When LiLuO2 (I4_1/amd) is calculated with r2SCAN, the formation energy per atom is -3.16 eV atom⁻¹.

When Cr2AlC MAX phase is calculated with r2SCAN, the V/N is 11.3 A^3/atom.

When Cs2LiCr3F10 (C2/m) is calculated with r²SCAN+U, the V/N is 15.6 A^3/atom.

We ran r2SCAN on CsCuFeF6 (P41) and found that its stabilization energy of the best altermagnetic state over the best non-altermagnetic state is -10.9 meV per magnetic atom, its average altermagnetic spin splitting is 0.000 eV, its largest altermagnetic splitting between spin-up and spin-down bands is 0.00 eV and its current spin polarization along the optimal direction is 0.0 %.

We ran r2SCAN on AgBaGdTe3 (Cmcm) and found that its formation energy per atom is -1.49 eV atom⁻¹.

When Li2BeGeO4 (C222_1) is calculated with r²SCAN+rVV10, the formation energy per atom is -2.39 eV atom⁻¹.

We ran r2SCAN on LuCrB4 (Cmmm) and found that its magnetic moment per atom is 0.00 μ_B/atom.

When ScInSe2 (R-3m) is calculated with r2SCAN, the formation energy per atom is -1.36 eV atom⁻¹.

When CrVO3 (P2_1/c) is calculated with r²SCAN+U, the max. atomic moment is 2.39 Bohr magnetons, the net magnetization is 0.00 T and the energy of the lowest non-ferromagnetic order relative to the ferromagnetic state is -29 meV per magnetic atom.

We ran r²SCAN+rVV10 on Cu2SnS3 (Imm2) and found that its calculated band gap is 0.00 eV.

When FeCoSi (Pnma) is calculated with r2SCAN, the volume increase of the magnetic state relative to the nonmagnetic state is 7.08 % and the magnetic deformation proxy is 1.52 %.

When NbO2F (Pma2) is calculated with r²SCAN+D4, the mass per unit volume is 3.99 g/cm^3. Experimentally, NbO2F (cubic, Pm-3m) has a density of 4 g/cm³ (298 K).

We ran r2SCAN on Cu3SnS4 (I-42m) and found that its V/N is 19.2 A^3/atom.

When ScSn2NbO6 (R3) is calculated with HSE06, the calculated smallest direct gap is 2.89 eV.

When SiClF3 (R3m) is calculated with r2SCAN, the V/N is 21.5 A^3/atom.

We ran r²SCAN+rVV10 on MnWO5 (P-1) and found that its max. atomic moment is 2.36 Bohr magnetons, its net magnetization is 0.00 T and its energy of the lowest non-ferromagnetic order relative to the ferromagnetic state is -16 meV per magnetic atom.